Simulation summary

With PBE, we obtain for TaRe2B6 (space group Cmcm) a formation energy of -0.4 eV/atom.
Calculations on Sc3V2Pt3 (space group P63/mcm) with r2SCAN yield a formation energy of -0.9 eV/atom.